First-principles data

crystal  symmetry  case  theory  electron affinity [eV]  experiment
wurtzite CdSe (10-10)  P6₃mc  film 18.6 angstroms in thickness  HSE06@PBE  4.46  CdSe (hexagonal, P63mc): electron affinity 4.95 eV